Computed values

According to HSE06 hybrid DFT, Ga4GeSb2Te [I-42m, no. 121] has a computed smallest direct band-gap energy Eg,dir of 0.79 eV, a computed band-gap energy (incl. SOC) of 0.57 eV, a crystallographic density Dx of 5.39 g cm⁻³ and an E_compound − E_competing phases of 6 meV/atom.

According to HSE06 hybrid DFT, ZnAl2GeN4 [Pmn21, no. 31] has a computed smallest direct band-gap energy Eg,dir of 4.44 eV, a computed band-gap energy (incl. SOC) of 4.44 eV, a crystallographic density Dx of 4.74 g cm⁻³ and an E_compound − E_competing phases of -2 meV/atom.

At the HSE06 hybrid DFT level, NaGaTe2 [I4/mcm, no. 140] shows a computed smallest direct band-gap energy Eg,dir of 1.10 eV and a computed band-gap energy (incl. SOC) of 0.83 eV.

At the HSE06 hybrid DFT level, rhombohedral erbium oxyfluoride (remark: 4f levels left out) shows a computed smallest direct band-gap energy Eg,dir of 6.86 eV and a computed band-gap energy (incl. SOC) of 6.83 eV.

At the HSE06 hybrid DFT level, RbY(SeO4)2 [I-4, no. 82] shows a computed smallest direct band-gap energy Eg,dir of 5.52 eV.

At the HSE06 hybrid DFT level, CaSn4Te5 [R-3m] shows a computed smallest direct band-gap energy Eg,dir of 0.57 eV and a computed band-gap energy (incl. SOC) of 0.34 eV.

According to HSE06 hybrid DFT, AgCr(SO4)2 [C2/m, no. 12] has a computed smallest direct band-gap energy Eg,dir of 4.24 eV.

At the HSE06 hybrid DFT level, ZnPdP2O7 [Imma, no. 74] shows a computed smallest direct band-gap energy Eg,dir of 2.15 eV and a computed band-gap energy (incl. SOC) of 2.07 eV.

At the HSE06 hybrid DFT level, Co3MnO8 [P63mc, no. 186] shows a computed smallest direct band-gap energy Eg,dir of 2.38 eV, a crystallographic density Dx of 5.27 g cm⁻³ and an E_compound − E_competing phases of 263 meV/atom.

At the HSE06 hybrid DFT level, Dy3Ag3Sb4 [I-43d] (remark: 4f levels left out) shows a computed smallest direct band-gap energy Eg,dir of 1.08 eV.

According to r2SCAN meta-GGA, Mg2CdZnS4 [I-42m, no. 121] has a computed smallest direct band-gap energy Eg,dir of 2.91 eV.

According to HSE06 hybrid DFT, Zn2TaN3 [Cmc21, no. 36] (no spin) has a computed smallest direct band-gap energy Eg,dir of 3.53 eV and a crystallographic density Dx of 7.74 g cm⁻³.